DFT results

ordered Cd0.375Zn0.625O [Pm]; DFT (r2SCAN); ρ_calc: 6.108 g cm⁻³; mean nearest-neighbour distance: 2.001 Å; lattice parameter a: 5.798 Å; unit-cell parameter b: 3.333 Å; unit-cell edge length c: 11.31 Å; angle β between the conventional lattice vectors a and c: 99.96 deg
ordered RuSi0.5Ge0.5 [P21]; hybrid DFT (HSE06); ρ_calc: 9.345 g cm⁻³; mean nearest-neighbour distance: 2.398 Å; average bond length from Si to its 13 closest atoms: 2.737 Å; average bond length from Ge to its 13 closest atoms: 2.747 Å
ordered Ba0.5Sr1.5PdAg3Ga4 [Fmm2]; DFT (r2SCAN); ρ_calc: 6.924 g cm⁻³; mean nearest-neighbour distance: 2.763 Å; lattice parameter a: 9.040 Å; unit-cell parameter b: 9.054 Å; unit-cell edge length c: 21.31 Å; average bond length from Ba to its 18 closest atoms: 3.576 Å
In2AlP2As [P1]; hybrid DFT (HSE06); ρ_calc: 4.435 g cm⁻³; mean nearest-neighbour distance: 2.448 Å; average bond length from Al to its 4 closest atoms: 2.411 Å
HfZr5O6 [P-62m]; DFT (r2SCAN); ρ_calc: 7.885 g cm⁻³; mean nearest-neighbour distance: 2.170 Å; lattice parameter a: 5.277 Å; unit-cell edge length c: 6.380 Å; average bond length from Zr to its 3 closest atoms: 2.235 Å; average bond length from Hf to its 3 closest atoms: 2.112 Å
KLaZr2O6 [I-42m]; DFT (r2SCAN); ρ_calc: 5.455 g cm⁻³; mean nearest-neighbour distance: 2.203 Å; lattice parameter a: 5.746 Å; unit-cell edge length c: 8.416 Å; average bond length from Zr to its 6 closest atoms: 2.101 Å
Cr12CoRu3 [Fm-3]; DFT (r2SCAN); ρ_calc: 8.686 g cm⁻³; mean nearest-neighbour distance: 2.270 Å; lattice parameter a: 9.102 Å; average bond length from Ru to its 12 closest atoms: 2.566 Å; average bond length from Co to its 12 closest atoms: 2.480 Å
MnGe2 [Fmmm]; DFT (PBEsol); ρ_calc: 8.250 g cm⁻³; mean nearest-neighbour distance: 2.529 Å; average bond length from Ge to its 10 closest atoms: 2.624 Å
ordered Co2AlSi1.5Ge0.5 [Cm]; DFT (r2SCAN); ρ_calc: 6.029 g cm⁻³; mean nearest-neighbour distance: 2.293 Å; lattice parameter a: 11.46 Å; unit-cell parameter b: 3.918 Å; unit-cell edge length c: 6.794 Å; angle β between the conventional lattice vectors a and c: 126.3 deg
BaSrVO4 [Cmcm]; DFT (r2SCAN); ρ_calc: 5.755 g cm⁻³; mean nearest-neighbour distance: 2.153 Å; lattice parameter a: 5.468 Å; unit-cell parameter b: 13.05 Å; unit-cell edge length c: 5.497 Å; average bond length from Sr to its 9 closest atoms: 2.702 Å
Zn2SnSe3S [Cm]; hybrid DFT (HSE06); ρ_calc: 4.915 g cm⁻³; mean nearest-neighbour distance: 2.422 Å; lattice parameter a: 8.033 Å; unit-cell parameter b: 7.936 Å; unit-cell edge length c: 5.495 Å; angle β between the conventional lattice vectors a and c: 90.95 deg
Ga3FeN4 [P-43m]; DFT (r2SCAN) (remark: not the ground state); ρ_calc: 5.780 g cm⁻³; mean nearest-neighbour distance: 1.955 Å; lattice parameter a: 4.518 Å; average bond length from Ga to its 4 closest atoms: 1.953 Å; average bond length from Fe to its 4 closest atoms: 1.967 Å
MoWNi8 [P2/m]; DFT (r2SCAN); ρ_calc: 10.51 g cm⁻³; mean nearest-neighbour distance: 2.479 Å; lattice parameter a: 4.480 Å; unit-cell parameter b: 2.577 Å; unit-cell edge length c: 10.37 Å; angle β between the conventional lattice vectors a and c: 98.43 deg
Nb5Co4Ru2Pt [Imm2]; DFT (r2SCAN); ρ_calc: 10.55 g cm⁻³; mean nearest-neighbour distance: 2.511 Å; lattice parameter a: 4.291 Å; unit-cell parameter b: 12.87 Å; unit-cell edge length c: 6.255 Å; average bond length from Ru to its 13 closest atoms: 2.805 Å
CsHgBrICl [P21/m]; DFT (r2SCAN); ρ_calc: 4.454 g cm⁻³; mean nearest-neighbour distance: 2.766 Å; lattice parameter a: 7.944 Å; unit-cell parameter b: 6.658 Å; unit-cell edge length c: 8.760 Å; angle β between the conventional lattice vectors a and c: 112.1 deg
NbCoNi3Ag [R3m]; DFT (PBEsol); ρ_calc: 9.898 g cm⁻³; mean nearest-neighbour distance: 2.474 Å; lattice parameter a: 4.684 Å; unit-cell edge length c: 11.54 Å; average bond length from Co to its 6 closest atoms: 2.352 Å; average bond length from Ni to its 6 closest atoms: 2.345 Å